Computed values

Within WC, the (11-20) surface of Al2CTe (R3m) (5.4 Å film) is found to have an electron affinity χ of 4.13 eV.
A (0001)-oriented surface of hexagonal Ti3Pb (P63/mmc, hexagonal) (9.5 Å film) was studied in r2SCAN meta-GGA, where its WF equals 4.24 eV.
triclinic MgCdHg3ZnTe6 (P1, triclinic) was studied in DFT-LDA, where its mean bond length at the Mg site for 4-fold coordination equals 2.751 Å.
As measured, SbBr3 (phase not stated) has a density of 4.35 g/cm³ (298 K). Within PBE+D3(BJ), monoclinic SbBr3 (C2/m, monoclinic) is found to have a crystal density of 4.426 g/cm³, an average nearest-neighbour interatomic distance of 2.824 Å, a cell parameter a of 6.983 Å, a length of lattice vector b of 12.10 Å, a unit cell dimension c of 6.816 Å and a conventional unit-cell parameter β of 109.7 °.
A (10-10)-oriented surface of hexagonal La2Sn (P63/mmc, hexagonal) (19.7 Å film) was studied in r2SCAN meta-GGA, where its electronic density of states near the Fermi level (within about 0.2 eV) equals 0.951 states/eV per atom.
Within PBE+D3(BJ), a sheet of HfTiN2Cl2 (P21/m) (2 layers) is found to have an average nearest-neighbour interatomic distance of 2.187 Å, a distance between the outermost atomic planes of 13.64 Å and a mean layer spacing of 7.935 Å.
A neutral Sn vacancy (site 1 of 2) in SnC (P63mc) (32-atom cell) was studied in r2SCAN meta-GGA, where its total magnetization of the cell equals 2.001 μ_B and its largest local spin magnetic moment μ_spin equals 0.412 μ_B.
A (001)-oriented surface of orthorhombic Ca2InN (Cmcm, orthorhombic) (10.0 Å film) was studied in r2SCAN meta-GGA, where its specific surface energy equals 0.69 J/m².
Within PBE+D3(BJ), the point defect As_Al[0] in tetragonal AlBAs2 (P-4m2, tetragonal) (32-atom cell, from the pure elements) (remark: doubtful: it includes the strain energy of another functional's geometry) is found to have an E_form of 2.21 eV.
A sheet of rhombohedral CdCl2 (R-3m, rhombohedral) (5 layers) was studied in r²SCAN+D3(BJ), where its average nearest-neighbour interatomic distance equals 2.643 Å, its distance between the outermost atomic planes equals 26.36 Å and its mean layer spacing equals 5.866 Å.
Within PW91, monoclinic Al2PAs (Cm, monoclinic) (remark: doubtful: it includes the strain energy of another functional's geometry) is found to have a ΔHf of -0.60 eV/atom.
Within r2SCAN meta-GGA, orthorhombic Ta3CN2 (Amm2, orthorhombic) is found to have a cell volume per atom of 11.7 Å3/atom.
cubic LiMg7 (Im-3m, cubic) was studied in DFT (PBEsol), where its cell volume per atom equals 21.9 Å3/atom.
Within RPBE, the (100) surface of ZrTiSi2 (Pmn21) (9.3 Å film) is found to have a WF of 3.55 eV.
Within SevenNet-l3i5+D3(BJ) (machine-learned potential), a sheet of monoclinic W2MoS6 (Cm, monoclinic) (1 layer) is found to have a cleaving energy of 0.55 J/m².
Within DFT (PBEsol), Fe substituting for Zn in CdZnO2 (Pmn21) (1 in 8) (remark: doubtful: the moment doesn't fit the electron count, so bands are partly filled on this k-mesh) is found to have a total magnetization of the cell of 4.963 μ_B and a largest local spin magnetic moment μ_spin of 3.477 μ_B.
Within SCAN, the point defect Cl_S (next to 1 Cd and 3 Mg) in rhombohedral MgCdS2 (R3m, rhombohedral) (1 in 14) (remark: doubtful: it includes the strain energy of another functional's geometry) is found to have a substitution energy of 1.32 eV.
Within DFT (PBE), the (010) surface of Li2AgCl3 (Immm) (5.2 Å film) is found to have a VBM depth below vacuum of 5.78 eV.
Within DFT (PBEsol), YScInN3 (C2/m) is found to have a bulk modulus K of 180 GPa.
Within DFT (PBEsol), the point defect Vac_Li[0] (site 1 of 2) in beta-Li3VO4 (32-atom cell, from the pure elements) is found to have an E_form of 5.46 eV.
Within r²SCAN+rVV10, orthorhombic Ta2CrSi6 (C222, orthorhombic) is found to have an electronic density of states near the Fermi level (within about 0.2 eV) of 0.368 states/eV per atom.
tetragonal InGaAl2N4 (I-4, tetragonal) was studied in DFT (PBE), where its cell parameter a equals 4.607 Å and its unit cell dimension c equals 9.123 Å.
The (001) surface of epsilon-FeSi (P213) (8.8 Å film) was studied in SevenNet-0 (machine-learned potential), where its specific surface energy equals 1.81 J/m².
Within DFT-LDA, a (10-10)-oriented surface of trigonal AgPd2AuSn2 (P-3m1, trigonal) (16.1 Å film) (remark: doubtful: the cells may differ in a second way, such as a distortion that only some of them made, so their differences needn't come from the stated change) is found to have a WF of 4.71 eV.
The point defect Si_i[0] in trigonal Si (P-3m1, trigonal) (36-atom cell, from the pure elements) was studied in PET-OMat-S (machine-learned potential), where its E_form equals 3.10 eV.
When bulk InP (cubic (-43m), F-43m) is measured, the band gap is 1.35 eV. Within DFT-LDA, the (110) surface of zinc-blende InP (F-43m) (8.4 Å film) is found to have a calculated smallest valence-to-conduction band gap at the same k-point of 1.379 eV.
The point defect Br_S in hexagonal MoSSe (P-6m2, hexagonal) (1 in 8) was studied in PBE+D3(BJ), where its cell parameter a equals 3.225 Å, its unit cell dimension c equals 12.47 Å, its mean distance between the dopant and its 3 nearest neighbours equals 2.646 Å and its relative change in volume per atom equals 1.677 %.
tetragonal LuBiV2O8 (I-4, tetragonal) was studied in MACE-MPA-0 (machine-learned potential), where its Voigt–Reuss–Hill shear modulus equals 52.29 GPa, its Hill Young's modulus EH equals 139.5 GPa, its maximum phonon frequency at Γ (simulation cell) equals 800.0 cm-1, its E_mix (ref. LuVO4 and BiVO4, both I41/a) equals 9.815 meV atom⁻¹, its Poisson's ratio (Voigt–Reuss–Hill average) equals 0.334 and its longitudinal sound velocity vl (polycrystalline) equals 5.543 km s⁻¹.
Within PET-OMat-S+D3(BJ) (machine-learned potential), a vanadium dopant on a tungsten site in hexagonal WSeTe (P63mc, hexagonal) (under -1.5% of biaxial strain in the (0001) plane, 1 in 8) is found to have a substitution energy of -0.73 eV.
Measurements on HfO2 (phase not stated) find an electron affinity of 2.7 eV. Within HSE06@PBE, a (001)-oriented surface of rutile HfO2 (P42/mnm, tetragonal) (6.4 Å film) is found to have an electron affinity χ of 1.90 eV.
The point defect Hg_In in trigonal Ag9In2Sn (P-3m1, trigonal) (25% Hg) was studied in DFT (PBEsol), where its cell parameter a equals 5.890 Å, its unit cell dimension c equals 7.136 Å, its mean distance between the dopant and its 12 nearest neighbours equals 2.934 Å and its relative change in volume per atom equals -0.111 %.
The point defect V_Mg[0] in trigonal CdMgTe2 (P3m1, trigonal) (36-atom cell, from the pure elements) was studied in r²SCAN+D3(BJ)-ATM (remark: doubtful: it includes the strain energy of another functional's geometry), where its E_form equals 4.27 eV.